| formula | system | method | remark | result |
|---|---|---|---|---|
| aqueous cleavage of the Ge-S bond of Ge(OH)3-SGeH3 (a cluster model of sulfur-passivated germanium) by F⁻ | explicit solvation by 3 further H2O, 1 mol dm⁻³ etchant, by an associative mechanism | ωB97M-V/SMD//B3LYP-D4 | this method missed its lab check | Gibbs energy of the reactant complex relative to the separated reactants (25 °C) 18.5 kJ/mol; Gibbs energy of the first transition state relative to the separated reactants (Ge-F forms, 25 °C) 36.3 kJ/mol; Gibbs energy of the intermediate relative to the separated reactants (adduct, 25 °C) 17.3 kJ/mol; Gibbs energy of the second transition state relative to the separated reactants (Ge-S breaks, 25 °C) 46.9 kJ/mol; Gibbs energy of the product complex relative to the separated reactants (25 °C) 38.7 kJ/mol |
| the aqueous cleavage of the Si-O bond of Si(CH3)2(OH)-OSi(OH)3 (a cluster model of a low-k organosilicate) by water | 3 further explicit waters, in pure water, associative path | ωB97M-V/C-PCM//B3LYP-D4 | this method missed its lab check | Gibbs energy of the reactant complex relative to the separated reactants (25 °C) 0.9 kJ/mol; Gibbs energy of the first intermediate relative to the separated reactants (adduct, 25 °C) 125.8 kJ/mol; Gibbs energy of the second intermediate relative to the separated reactants (adduct, 25 °C) 107.7 kJ/mol; Gibbs energy of the third transition state relative to the separated reactants (Si-O breaks and 3 H transfers, 25 °C) 139.5 kJ/mol; Gibbs energy of the product complex relative to the separated reactants (25 °C) 17.0 kJ/mol |
| H3O⁺-mediated hydrolysis of the Si–O bond of the SiO_xN_y model cluster Si(NH2)(OH)2-OSiH3 in water | explicit solvation by 3 further H2O, 1 mol dm⁻³ etchant, by an associative mechanism | ωB97M-V/C-PCM//B3LYP-D4 | this method missed its lab check | Gibbs energy of the reactant complex relative to the separated reactants (25 °C) -14.0 kJ/mol; Gibbs energy of the first transition state relative to the separated reactants (Si-O forms, 25 °C) -11.0 kJ/mol; Gibbs energy of the first intermediate relative to the separated reactants (adduct, 25 °C) -11.2 kJ/mol; Gibbs energy of the second intermediate relative to the separated reactants (adduct, 25 °C) 8.4 kJ/mol; Gibbs energy of the third transition state relative to the separated reactants (H transfer, 25 °C) 17.3 kJ/mol; Gibbs energy of the third intermediate relative to the separated reactants (adduct, 25 °C) 3.3 kJ/mol |
| F⁻-induced Si–N bond scission in Si(NH2)F2-NHSiH3 (a cluster representing silicon nitride) in water | explicit solvation by 3 further H2O, 1 mol dm⁻³ etchant, by an associative mechanism | ωB97M-V/C-PCM//B3LYP-D4 | this method missed its lab check | Gibbs energy of the reactant complex relative to the separated reactants (25 °C) 27.9 kJ/mol; Gibbs energy of the first transition state relative to the separated reactants (Si-O forms, 25 °C) 48.9 kJ/mol; Gibbs energy of the first intermediate relative to the separated reactants (adduct, 25 °C) 24.0 kJ/mol; Gibbs energy of the second transition state relative to the separated reactants (2 H transfers, 25 °C) 48.7 kJ/mol; Gibbs energy of the second intermediate relative to the separated reactants (adduct, 25 °C) 18.5 kJ/mol; Gibbs energy of the third transition state relative to the separated reactants (2 H transfers, 25 °C) 20.2 kJ/mol |